{"compound": "3-hexyne adsorbed on Si(100)-(2×1), with one Cl on each dimer atom", "system": "non-dissociative adsorption, θ = 0.85 nm⁻²", "method": "r2SCAN+rVV10", "remark": "at best metastable, as a reacted form is lower in r2SCAN+rVV10", "adsorbate net charge from Bader analysis [e]": 0.02, "adsorption-induced vacuum level shift [eV]": -0.07}
{"compound": "reaction Ir(acac)3(g) + 9 HCOOH(g) → Ir(s) + 24 CO(g) + 39/2 H2(g)", "system": "acac: acetylacetonate", "method": "ωB97M(2) with measured sublimation enthalpies", "remark": "the same calculation in ωB97M-V missed its lab check", "reaction enthalpy at 298 K [eV]": 19.85}
{"compound": "Cl atom loss from gaseous SnCl₂(NH₂)₂ to form SnCl(NH₂)₂", "method": "r2SCAN-D4//ωB97X-D3(BJ)", "remark": "not checked against measurements", "bond dissociation energy (BDE) at 0 K [eV]": 3.64}
{"compound": "rhodium aluminide", "space_group": "Pm-3m", "system": "Rh(Al) center", "method": "r²SCAN", "relaxation volume in a 216-site supercell [Å³]": 2.6, "minimum interatomic distance between the defect atom and Rh [angstrom]": 2.65, "Bader charge of the Rh defect atom [e]": -0.40}